* amorphous In-Ga-Zn-O (In:Ga:Zn = 5:1:6), In atom (bonded to 6 O; 3.80 Å from the defect) at an O vacancy with one H 2.4 Å away (charge -1; as H on metal; the missing O was bonded to 1 In and 2 Zn; the metals nearest to the vacant site are Zn at 1.5 Å, Zn at 1.6 Å, In at 2.4 Å, Zn at 2.8 Å and Zn at 2.9 Å): HSE06 on r2SCAN geometries (remark: such values missed their lab check, which had only other elements; a learned potential made the glass; it may ionize in a larger cell; metals trap two of the electrons, and in HSE06 such forms are almost never as stable as charge +1) indium-115 quadrupolar coupling C_Q 138 MHz
* amorphous InGaO_x (In/Ga = 3/1), In atom (bonded to 5 O and 1 H; to 7 O without the defect; 2.28 Å from the defect) at an O vacancy holding one H (charge +1; as H on metal; the missing O was bonded to 4 In; nearest metals In at 1.9 Å, In at 2.3 Å, In at 2.6 Å, In at 2.8 Å and In at 3.3 Å): DFT-r2SCAN (remark: such values missed their lab check, which had only other elements; a learned potential made the glass) indium-115 quadrupolar coupling C_Q -127 MHz, electric-field-gradient (EFG) asymmetry η 0.87
* amorphous InZnO_x (In/Zn = 5/1), In atom (bonded to 5 O; to 6 O without the defect; 3.43 Å from the defect) at an O vacancy (charge +2; the missing O was bonded to 4 In; nearest metals In at 2.3 Å, In at 2.7 Å, In at 2.7 Å, In at 2.8 Å and In at 3.4 Å): HSE06 on r2SCAN geometries (remark: such values missed their lab check, which had only other elements; a learned potential made the glass; the sign means little, as η is near 1) indium-115 quadrupolar coupling C_Q 269 MHz
* amorphous In-Ga-Zn-O (In:Ga:Zn = 1:4:1), In atom (bonded to 5 O; to 6 O without the defect; 2.48 Å from the defect) at an O vacancy (charge 0; the missing O was bonded to 1 In and 3 Ga; nearest metals Ga at 1.5 Å, Ga at 2.0 Å, Ga at 2.4 Å, In at 2.5 Å and Ga at 3.2 Å): HSE06 on r2SCAN geometries (remark: such values missed their lab check, which had only other elements; a learned potential made the glass) indium-115 quadrupolar coupling C_Q 215 MHz
* amorphous In-Ga-Zn-O (In:Ga:Zn = 4:1:1), In atom (bonded to 6 O; 2.68 Å from the defect) (the higher in coupling of 2 such) at interstitial H (charge +1; as a hydroxyl; nearest metals In at 2.6 Å, In at 2.7 Å, In at 2.7 Å, In at 3.0 Å and In at 3.1 Å): HSE06 on r2SCAN geometries (remark: such values missed their lab check, which had only other elements; a learned potential made the glass) indium-115 quadrupolar coupling C_Q 76 MHz
* In2O3 in the amorphous phase, In atom (bonded to 6 O; 3.74 Å from the defect) at an O vacancy (charge +2; the missing O was bonded to 3 In; nearest metals In at 2.1 Å, In at 2.2 Å, In at 2.4 Å, In at 2.8 Å and In at 3.3 Å): LAK on r2SCAN geometries (remark: such values missed their lab check, which had only other elements; a learned potential made the glass; the sign means little, as η is near 1) indium-115 quadrupolar coupling C_Q 136 MHz
* amorphous In-Ga-Zn-O (In:Ga:Zn = 3:1:1), In atom (bonded to 5 O at 2.10 to 2.17 Å), defect-free, quenched sample 5: HSE06 on r2SCAN geometries (remark: such values missed their lab check, which had only other elements; a learned potential made the glass) indium-115 quadrupolar coupling C_Q 216 MHz
* amorphous In-Ga oxide (In:Ga = 2:1), In atom (bonded to 5 O; 2.54 Å from the defect) at interstitial H (charge -1; as a hydroxyl; nearest metals In at 2.5 Å, In at 2.6 Å, In at 2.7 Å, Ga at 2.8 Å and Ga at 3.1 Å): HSE06 on r2SCAN geometries (remark: such values missed their lab check, which had only other elements; a learned potential made the glass; metals trap two of the electrons, and in HSE06 such forms are almost never as stable as charge +1; includes a lasting rearrangement of the glass) indium-115 quadrupolar coupling C_Q -272 MHz
* amorphous InGaO_x (In/Ga = 1/5), In atom (with a share of the trapped electrons; neighbours O at 2.14, 2.20 and 2.22 Å; nearest metal Ga at 2.70 Å; 2.21 Å from the defect) at an O vacancy holding one H (charge -1; as H on metal; the missing O was bonded to 1 In and 2 Ga; nearest metals Ga at 1.6 Å, Ga at 2.0 Å, In at 2.2 Å, Ga at 3.3 Å and Ga at 3.3 Å): DFT-r2SCAN (remark: such values missed their lab check, which had only other elements; a learned potential made the glass; metals trap two of the electrons, and in HSE06 such forms are almost never as stable as charge +1) indium-115 quadrupolar coupling C_Q -373 MHz, electric-field-gradient (EFG) asymmetry η 0.35
* amorphous In-Ga-Zn oxide (In:Ga:Zn = 2:1:3), In atom (bonded to 5 O; 3.76 Å from the defect) at interstitial H (charge -1; as H on metal; nearest metals Zn at 1.5 Å, Zn at 1.8 Å, Zn at 1.9 Å, Zn at 2.9 Å and Zn at 3.4 Å): DFT-r2SCAN (remark: such values missed their lab check, which had only other elements; a learned potential made the glass; usually not the lowest form at this charge; includes a lasting rearrangement of the glass; the sign means little, as η is near 1) indium-115 quadrupolar coupling C_Q 297 MHz, electric-field-gradient (EFG) asymmetry η 1
* amorphous InZnO_x (In/Zn = 1/2), In atom (bonded to 6 O; 3.93 Å from the defect) at an O vacancy (charge +2; the missing O was bonded to 4 Zn; nearest metals Zn at 2.0 Å, Zn at 2.4 Å, Zn at 2.8 Å, Zn at 2.8 Å and Zn at 3.1 Å): DFT-r2SCAN (remark: such values missed their lab check, which had only other elements; a learned potential made the glass; includes a lasting rearrangement of the glass) indium-115 quadrupolar coupling C_Q -104 MHz, electric-field-gradient (EFG) asymmetry η 0.60
* amorphous In-Zn oxide (In:Zn = 1:3), In atom (bonded to 6 O; 3.21 Å from the defect) at an O vacancy with one H 2.4 Å away (charge -1; as H on metal; the missing O was bonded to 1 In and 3 Zn; the metals nearest to the vacant site are In at 1.7 Å, Zn at 1.8 Å, Zn at 2.0 Å, Zn at 2.3 Å and In at 3.3 Å): HSE06 on r2SCAN geometries (remark: such values missed their lab check, which had only other elements; a learned potential made the glass; it may ionize in a larger cell; metals trap two of the electrons, and in HSE06 such forms are almost never as stable as charge +1) indium-115 quadrupolar coupling C_Q -205 MHz